Compound & Space group & System & Functional & Result \\
\hline
ZnNb4S8 & P63/mmc & - & DFT (r2SCAN) & compression modulus 74 GPa \\
Mo₂MnSi₂ (molybdenum manganese silicide) & P4/mbm, no. 127 & (201)-oriented surface & DFT (r2SCAN) & WF 4.8 eV \\